DFT results

| crystal | space group | case | method | remark | result |
|---|---|---|---|---|---|
| substitutional nitrogen impurity (N_O) in amorphous In-Ga-Zn-O of composition In:Ga:Zn = 2:1:3 | - | at an O site originally bonded to Zn at 1.94 Å, Zn at 1.97 Å, In at 2.12 Å, In at 2.27 Å, Fermi level at the conduction band minimum, against ½N2 and ½O2 | DD-PBE0 | a learned potential made the glass; not checked against measurements, and a related check on crystals missed; one site in one model | formation energy (charge +1) 6.00 eV; formation energy (charge -1) 3.74 eV |
| interstitial N2 in amorphous InGaZnO_x (In:Ga:Zn = 4:1:1) | - | at a site beside a void where it rests at charge 0 as an N2 molecule, with N bonded to no metal, and N bonded to no metal, Fermi level at the conduction band minimum, against N2 gas | DD-PBE0 | a learned potential made the glass; not checked against measurements; without dispersion; one site in one model | formation energy (charge 0) 1.46 eV |
| an O vacancy holding one H in amorphous In-Ga-Zn oxide (In:Ga:Zn = 2:1:2) | - | mean over sites, Fermi level at the conduction band minimum, against ½O2 and ½H2 | HISS | a learned potential made the glass; not checked against measurements; some of its traps are shallow in r2SCAN, and may ionise in a larger cell | formation energy (charge -1) 4.63 eV |
| F on O's site in amorphous In-Ga oxide (In:Ga = 3:1) | - | at an O site originally bonded to In at 2.15 Å, In at 2.16 Å, In at 2.17 Å, In at 2.21 Å, Fermi level at the conduction band minimum, against ½F2 and ½O2 | DFT (r2SCAN) | a learned potential made the glass; not checked against measurements; one site in one model; in a larger cell the conduction band may take its electrons | formation energy (charge -1) 0.95 eV |
| O adatom on Si-terminated Mo3Si(110) | - | - | r²SCAN+rVV10//rev-vdW-DF2 | the same calculation in rev-vdW-DF2 missed its lab check | formation energy (against H2O(g) and H2(g)) -0.60 eV |
| SiBr3 adsorbed on Si-terminated C49-TiSi2(021) (axes a < c < b) | - | - | RPBE//rev-vdW-DF2 | the same calculation in rev-vdW-DF2 missed its lab check; some starts fell apart, so it may be short-lived | formation energy (against HBr(g), SiH4(g) and H2(g)) -2.07 eV |
| SiClN(C(CH3)(NCH3))(CH3) adsorbed on Ru/Si-terminated CsCl-type RuSi(110) | - | - | optB88-vdW//rev-vdW-DF2 | the same calculation in rev-vdW-DF2 missed its lab check | formation energy (against CH4(g), NH3(g), SiH4(g), HCl(g) and H2(g)) 1.13 eV |
| NH2 adsorbed on Rh(111) with a precoverage of 7.9 NH nm⁻² | - | 1.01 nm² cell | rev-vdW-DF2 | this method missed its lab check on clean surfaces; the layer rearranges into a higher form than its reference, and a lower one may exist | formation energy (against NH3(g) and H2(g)) 0.53 eV; change in adsorption energy from the clean surface (positive if weaker) 1.02 eV |
| BHCl on the (0001) surface of cobalt | - | - | RPBE//rev-vdW-DF2 | the same calculation in rev-vdW-DF2 missed its lab check | formation energy (against BH3(g), HCl(g) and H2(g)) -1.79 eV |
| interstitial O in amorphous In-Ga-Zn oxide (In:Ga:Zn = 3:1:2) | - | at a site where it rests at charge 0 as a peroxide ion, with O bonded to Zn at 2.02 Å, and O bonded to Zn at 1.93 Å, Ga at 1.98 Å, In at 2.39 Å, Fermi level at the conduction band minimum, against ½O2 | DD-PBE0 | a learned potential made the glass; not checked against measurements, and a related check on crystals missed; one site in one model | formation energy (charge 0) 1.39 eV; formation energy (charge -2) -0.93 eV |
| O interstitial in amorphous In-Ga-Zn-O (In:Ga:Zn = 1:1:2) | - | at a site where it rests at charge 0 as a peroxide ion, with O bonded to Zn at 1.98 Å, In at 2.30 Å, In at 2.33 Å, and O bonded to Zn at 2.05 Å, Zn at 2.30 Å, Fermi level at the conduction band minimum, against ½O2 | HISS | a learned potential made the glass; not checked against measurements, and a related check on crystals missed; one site in one model | formation energy (charge 0) 0.90 eV; formation energy (charge -2) -2.61 eV |
| Sc(cyclo[C(CH2)CHCHCHCH]) adsorbed on Al/Sc-terminated Al3Sc(111) precovered with 12.1 N per nm² | - | 1.16 nm² cell | RPBE//rev-vdW-DF2 | the same calculation in rev-vdW-DF2 missed its lab check on clean surfaces; the surface itself rearranges; the layer rearranges into a lower form than its reference; may include a further rebuilding of the surface | formation energy (against Sc(s), CH4(g) and H2(g)) 4.30 eV; change in adsorption energy from the clean surface (positive if weaker) -1.91 eV |
| acac adsorbed on Mo(111) | - | acac: acetylacetonate | r²SCAN+rVV10//rev-vdW-DF2 | the same calculation in rev-vdW-DF2 missed its lab check | formation energy (against CH4(g), H2O(g) and H2(g)) 2.63 eV |
| O interstitial in amorphous In-Zn-O (In:Zn = 5:1) | - | at a site where it rests at charge 0 as a peroxide ion, with O bonded to Zn at 1.98 Å, Zn at 2.05 Å, In at 2.22 Å, and O bonded to Zn at 2.01 Å, In at 2.42 Å, In at 2.44 Å, Fermi level at the conduction band minimum, against ½O2 | DD-PBE0 | a learned potential made the glass; not checked against measurements, and a related check on crystals missed; one site in one model; includes a lasting rearrangement of the glass | formation energy (charge -2) -0.74 eV |
| vacant N site near the interface of SiO2 on Si3N4 | - | 5.8 Å into the amorphous Si3N4 from interface 1, at a site bonded to 3 Si, Fermi level at the VBM of amorphous Si3N4, against N2 molecules | hybrid DFT (HSE06) | one site in one model; probably a metastable form; not checked against measurements | formation energy (charge -1) 5.41 eV |
| substitutional fluorine impurity (F_O) in amorphous In-Ga-Zn-O of composition In:Ga:Zn = 1:4:1 | - | at an O site originally bonded to Ga at 1.90 Å, Ga at 1.90 Å, Ga at 1.92 Å, Fermi level at the conduction band minimum, against ½F2 and ½O2 | HISS | a learned potential made the glass; not checked against measurements; one site in one model; may include the glass's own relaxation | formation energy (charge +1) 0.29 eV |
| CH2CH2CH2CHCHCH ring adsorbed on Ir(211) | - | - | r²SCAN+rVV10//rev-vdW-DF2 | the same calculation in rev-vdW-DF2 missed its lab check | formation energy (against CH4(g) and H2(g)) 3.30 eV |
| self-trapped holes (a peroxide at charge +2) in amorphous In-Ga-Zn oxide (In:Ga:Zn = 2:3:1) | - | on atoms within a few Å of an O site at the top of the valence band, originally bonded to Ga at 1.79 Å, In at 2.06 Å, Fermi level at the conduction band minimum, against the perfect film | hybrid DFT (HSE06) | a learned potential made the glass; not checked against measurements, and a related check on crystals missed; a single hole may be bound too weakly; one site in one model; includes a lasting rearrangement of the glass | formation energy (charge +1) 1.89 eV |
| RuCl adsorbed on Ru(0001) | - | - | rev-vdW-DF2 | this method missed its lab check | formation energy (against Ru(s), HCl(g) and H2(g)) -0.28 eV |
| CH2CNCH2 adsorbed on Si-terminated CoSi2(111) | - | - | r²SCAN+rVV10//rev-vdW-DF2 | the same calculation in rev-vdW-DF2 missed its lab check | formation energy (against CH4(g), NH3(g) and H2(g)) 4.48 eV |
| SiHF on the (110) surface of tungsten | - | - | rev-vdW-DF2 | this method missed its lab check | formation energy (against HF(g), SiH4(g) and H2(g)) -3.06 eV |
| CH2NC adsorbate on Mo5Si3(110), Si-terminated | - | - | r²SCAN+rVV10//rev-vdW-DF2 | the same calculation in rev-vdW-DF2 missed its lab check | formation energy (against CH4(g), NH3(g) and H2(g)) 3.49 eV |
| TaC (tantalum carbide) | #225 | point defect V_C^0 | optB86b-vdW on r²SCAN geometries | not checked against measurements | formation energy (against diamond) 0.60 eV |
| N-doped amorphous In-Ga-O (one N_O, In:Ga = 1:1) | - | at an O site originally bonded to Ga at 1.90 Å, Ga at 1.92 Å, In at 2.24 Å, Fermi level at the conduction band minimum, against ½N2 and ½O2 | HISS | a learned potential made the glass; not checked against measurements, and a related check on crystals missed; one site in one model; may include the glass's own relaxation; includes a lasting rearrangement of the glass | formation energy (charge +1) 5.26 eV |
| interstitial F in amorphous Ga-Zn oxide (Ga:Zn = 1:1) | - | at a site where it rests at charge -1 as a fluoride ion, with F bonded to Ga at 1.88 Å, Zn at 2.15 Å, Fermi level at the conduction band minimum, against ½F2 | HSE06 (relaxed in HSE06) | a learned potential made the glass; not checked against measurements; one site in one model | formation energy (charge -1) -3.85 eV |
| O vacancy near the interface of SiO2 on Si(001) under 1.5% biaxial compression | - | 0.3 Å into the Si from interface 1, at a site bonded to 2 Si, Fermi level at the VBM of Si, against O2 molecules | hybrid DFT (HSE06) | one site in one model; not checked against measurements | formation energy (charge 0) 4.74 eV |
| SiCl2F adsorbed on Si-terminated NbSi2(10-12) | - | - | rev-vdW-DF2 | this method missed its lab check | formation energy (against HF(g), SiH4(g), HCl(g) and H2(g)) -3.68 eV |
| H interstitial in amorphous In-Ga-O (In:Ga = 1:5) | - | mean over sites, Fermi level at the conduction band minimum, against ½H2 | hybrid DFT (HSE06) | a learned potential made the glass; not checked against measurements; some of its traps are shallow in r2SCAN, and may ionise in a larger cell | formation energy (charge -1) 0.52 eV |
| an interstitial N2 molecule in amorphous InGaZnO4 of low density (4.75 g/cm³) | - | at a site beside a void where it rests at charge 0 as an N2 molecule, with N bonded to no metal, and N bonded to no metal, Fermi level at the conduction band minimum, against N2 gas | hybrid DFT (HSE06) | a learned potential made the glass; not checked against measurements; without dispersion; one site in one model | formation energy (charge 0) -0.03 eV |
| NiAl | Pm-3m | neutral Al vacancy | PBEsol on r²SCAN geometries | not checked against measurements; the vacancy reconstructs | formation energy (against bulk Al) 2.22 eV |
| Al(N(CH3)2)3Cl(ads) on aluminum/cobalt-terminated CoAl(110) | - | - | r²SCAN+rVV10//rev-vdW-DF2 | the same calculation in rev-vdW-DF2 missed its lab check; the slab's lower magnetic state isn't used | formation energy (against Al(s), CH4(g), NH3(g), HCl(g) and H2(g)) 1.75 eV |
| O-site vacancy in amorphous quaternary In–Ga–Zn–O, In:Ga:Zn = 10:1:1 | - | mean over sites, Fermi level at the conduction band minimum, against ½O2 | HSE06 (relaxed in HSE06) | a learned potential made the glass; not checked against measurements | formation energy (charge +2) 2.25 eV |